First-principles data

tetragonal ordered Mg0.5Zn0.5O (space group No. 123); r²SCAN+rVV10; ΔEf -2.3 eV per atom
hexagonal CsThAu4 (space group No. 191); r²SCAN+rVV10; magnetic moment per atom 0.0 μB/atom
LaThNi2Cu2 (space group Imm2); r²SCAN; mass per unit volume 8.84 g/cm³; E_compound − E_competing phases 50 meV per atom; cohesive energy (E_coh) 4.74 eV per atom; N(EF) 0.72 per eV per atom
orthorhombic TiNiPt2 (space group No. 63); r²SCAN; average volume per atom 14 Å3/atom